First-principles data

DFT (r2SCAN) gives Be2HfF8 [I-4] (temperature: 300) a lattice thermal conductivity in its best direction at 300 K by the Boltzmann equation in r2SCAN of 8.30 W/(m K), a mean lattice thermal conductivity with one isotope of each element at 300 K by the Boltzmann equation in r2SCAN of 7.74 W/(m K), a share of the heat-carrying phonons' scattering that is by four-phonon collisions at 300 K by the Boltzmann equation in r2SCAN of 5 % and a free path beyond which half of the heat is carried at 300 K by the Boltzmann equation in r2SCAN of 60.4 nm.
PBEsol with the coupling to phonons gives intermetallic La5Mg [R32, no. 155] a Sommerfeld coefficient γ of 33.63 mJ/(mol K²).
DFT (r2SCAN) predicts that BaGaOSb [R3m, no. 160] has a density of 5.46 g/cm³, an energy above competing phases of -66 meV/atom and a cohesive energy of 4.23 eV/atom.
the Bethe-Salpeter equation (on r2SCAN's bands) gives the barium palladium titanium oxide Ba2PdTiO6 [Fm-3m, no. 225] a binding energy of the lowest singlet exciton by the Bethe-Salpeter equation of 0.146 eV and a separation of the lowest singlet from the first that isn't dark of 64 meV.
r2SCAN with independent particles and HSE06's gap, at 589 nm gives the magnesium cadmium oxide MgCdO2 [Fd-3m, no. 227] (gap: HSE06, wavelength: 589, thickness: 500) a refractive index at 589 nm, if that lies below the direct gap of 2.03 and a birefringence at 589 nm, if that lies below the direct gap of 0.000.
hybrid DFT (HSE06) gives the beryllium titanium oxide BeTiO3 [R-3c, no. 167] a net magnetic moment of 0.00 μB per atom.
r2SCAN+rVV10 predicts that the cesium selenide Cs2Se2 [Immm, no. 71] has a volume of 47.0 Å³ per atom.
r2SCAN+rVV10 predicts that Cl2HRb [Pnnm, no. 58] has a volume of 30.9 Å³ per atom.
r2SCAN+rVV10 gives Bi2ILuO4 [P4/mmm, no. 123] a calculated least direct gap of 2.37 eV.
r2SCAN+rVV10 predicts that the actinium bromide AcBr3 [P63/m, no. 176] has a net magnetic moment of 0.00 μB per atom.
DFT (r2SCAN) predicts that Li2BAsO4 [Cc] has a volume of 13.5 Å³ per atom.
r2SCAN+rVV10 gives GaTeCl [Cmc21] an energy above competing phases of -51 meV/atom.